Calculated properties

Calculations on a Ga atom (bonded to 5 O at 1.83 to 2.05 Å) in amorphous oxide with a metal composition of In:Ga:Zn = 1:2:1 (defect-free, melt-quenched sample 5) with HSE06 on r2SCAN geometries (remark: such values missed their lab check; a learned potential made the glass) yield a ⁷¹Ga quadrupole coupling constant (C_Q) of -21.6 MHz.